1. ZrRh$_2$Au [P4/mmm, tetragonal]: HSE06 elastic stiffness coefficient c$_{13}$ 164.1 GPa, elastic stiffness coefficient c$_{33}$ 319.7 GPa, elastic stiffness coefficient c$_{44}$ 122.8 GPa, Voigt-Reuss-Hill Poisson ratio ν$_{VRH}$ 0.301, polycrystalline longitudinal elastic wave velocity v$_l$ 5.148 km/s, transverse acoustic velocity v$_T$ in polycrystalline form 2.744 km/s
2. CaY2InS [P4/mmm]: WC elastic stiffness coefficient c$_{33}$ 134.2 GPa, elastic stiffness coefficient c$_{44}$ 23.42 GPa, Voigt-Reuss-Hill Poisson ratio ν$_{VRH}$ 0.241, polycrystalline longitudinal elastic wave velocity v$_l$ 5.028 km/s, transverse acoustic velocity v$_T$ in polycrystalline form 2.936 km/s, θ$_D$ from elastic constants 322.1 K
3. Ni2Sn3 [P-3m1]: r²SCAN (remark: without LO-TO splitting) maximum zone-center phonon frequency (no LO-TO splitting) 178 1/cm
4. RuAgZn2 [P4/mmm]: LDA (remark: without LO-TO splitting) maximum zone-center phonon frequency (no LO-TO splitting) 259 1/cm
5. HfTiV$_4$ [F$\bar{4}$3m, cubic]: r2SCAN+D3(BJ)-ATM density of electronic states g(E) within roughly 0.2 eV on either side of the Fermi level 2.413 states/eV per atom
6. h-YInO$_3$: r2SCAN+D3(BJ)-ATM average high-frequency dielectric constant 4.053, orientationally averaged refractive index in the long-wavelength limit 2.013, refractive index difference n$_e$ − n$_o$ 0.028
7. LuInNb$_2$O$_8$ [Cm, monoclinic]: r²SCAN lowest ω$_{opt}$(Γ) (< 0 if imaginary) 62.42 1/cm, average high-frequency dielectric constant 4.124, orientationally averaged refractive index in the long-wavelength limit 2.031
8. Pb$_3$ZnS$_4$ [P4/mmm, tetragonal]: HSE06 effective mass of electrons 0.17 m_e
9. Cu$_8$Ga [I4/mmm, tetragonal]: LDA atomic volume 11.2 A^3/atom
10. Ga$_3$Al$_3$TeSe$_2$S$_3$ [P31m, trigonal], +1% (0001) biaxial strain: DSH+SOC computed E$_{gap}$ 2.35 eV
11. TaNi [P4/mmm, tetragonal], lattice parameters set to TaPd values: r2SCAN+SOC computed E$_{gap}$ 0.00 eV
12. Ca$_2$Ti$_2$SnSiO$_{10}$ [C2, monoclinic], +2.25% (010) biaxial strain: rigid-ion Morse (force field) (remark: without LO-TO splitting) maximum zone-center phonon frequency (no LO-TO splitting) 921 1/cm
13. NbPdGe [I4/mmm, tetragonal]: MACE-MPA-0 (machine-learned potential) E$_f$ -0.44 eV atom⁻¹
14. SnGeSi6 [Pm], +0.75% shear strain between [100] and [001]: r²SCAN mean NN distance 2.385 angstrom, minimum first-shell distance around Ge 2.416 angstrom, longest Ge–X distance (X = first-shell neighbor) 2.613 angstrom
15. Sc3Ga [I4/mmm]: HSE06 (remark: without LO-TO splitting) maximum zone-center phonon frequency (no LO-TO splitting) 292 1/cm
16. MgHg$_3$S$_2$Te$_2$ [Amm2, orthorhombic]: PET-OMAD-S (machine-learned potential) bulk modulus B$_0$ 46 GPa
17. W2Mo2SSe7 [P3m1]: r2SCAN+rVV10 a 3.286 angstrom, unit-cell parameter c 26.08 angstrom, D$_{calc}$ 7.795 g/cc, mean NN distance 2.509 angstrom
18. MgZn$_2$O$_3$ [Immm, orthorhombic]: r²SCAN D$_{calc}$ 5.850 g/cc, mean NN distance 2.113 angstrom, a 3.009 angstrom, b lattice parameter 4.250 angstrom, unit-cell parameter c 9.014 angstrom, minimum nearest-neighbour distance for Zn 2.125 angstrom
19. full-Heusler NbFe$_2$Al [Fm$\bar{3}$m, cubic], +2% (110) biaxial strain: OFR2 computed E$_{gap}$ 0.15 eV
20. LiHg2BSe4 [I-4], +1.5% biaxial strain in the (001) plane: PBE0 computed E$_{gap}$ 2.15 eV
21. YCu$_3$Si$_2$ [Cmmm, orthorhombic]: r²SCAN resistivity ρ at 300 K 13.4 μΩ-cm
22. BaSr$_2$Ga [P4/mmm, tetragonal]: HSE06 elastic stiffness coefficient c$_{13}$ 8.94 GPa, elastic stiffness coefficient c$_{33}$ 25.35 GPa, elastic stiffness coefficient c$_{44}$ 9.27 GPa, Voigt-Reuss-Hill Poisson ratio ν$_{VRH}$ 0.224, polycrystalline longitudinal elastic wave velocity v$_l$ 2.843 km/s, transverse acoustic velocity v$_T$ in polycrystalline form 1.695 km/s
23. ZrGe [F-43m]: r²SCAN D$_{calc}$ 4.743 g/cc, mean NN distance 2.651 angstrom, a 6.122 angstrom, minimum nearest-neighbour distance for Zr 2.651 angstrom
24. Na$_2$SrSnTe$_4$ [I$\bar{4}$2m, tetragonal]: GGA-PBEsol bulk modulus B$_0$ 25 GPa
25. Cu2HgGeSTe2Se [Cm]: r²SCAN (remark: without LO-TO splitting) maximum zone-center phonon frequency (no LO-TO splitting) 317 1/cm
26. Rh3Pd3Zn3InGa2 [Cmm2], at 4 GPa: HSEsol atomic volume 13.6 A^3/atom
27. TiMoCu$_2$Ge$_4$ [P4mm, tetragonal]: GGA-PBEsol elastic stiffness coefficient c$_{33}$ 226.7 GPa, elastic stiffness coefficient c$_{44}$ 92.52 GPa, Voigt-Reuss-Hill Poisson ratio ν$_{VRH}$ 0.275, polycrystalline longitudinal elastic wave velocity v$_l$ 5.608 km/s, transverse acoustic velocity v$_T$ in polycrystalline form 3.126 km/s, θ$_D$ from elastic constants 426.5 K
28. Ca$_3$YAl$_8$ [P3m1, trigonal]: GGA-PBEsol (remark: without LO-TO splitting) maximum zone-center phonon frequency (no LO-TO splitting) 347 1/cm
29. Ta2Pd [P4/nmm]: PET-MAD-S 1.6 (machine-learned potential) lowest ω$_{opt}$(Γ) (< 0 if imaginary) 80.31 1/cm
30. ZrScRh$_{10}$ [C2/m, monoclinic], -1.5% [100] uniaxial strain: optB88-vdW density of electronic states g(E) within roughly 0.4 eV on either side of the Fermi level 1.146 states/eV per atom
31. CaMgIn$_2$I$_6$ [Pm, monoclinic]: r2SCAN+rVV10 (remark: without LO-TO splitting) maximum zone-center phonon frequency (no LO-TO splitting) 216 1/cm
32. CuAsN$_2$ [I$\bar{4}$2d, tetragonal]: LDA (remark: doubtful: it includes the strain energy of another functional's geometry) E$_f$ 0.25 eV atom⁻¹